Computed values

compound & space group & method & result \\
\hline
Lu$_2$OSeF$_2$ & R-3m & r2SCAN & formation energy per atom -3.60 eV atom⁻¹ \\
Zr$_4$CN$_3$ & Pm-3m & PBEsol & lowest zone-centre optic mode frequency (negative when imaginary) 208.8 cm⁻¹ \\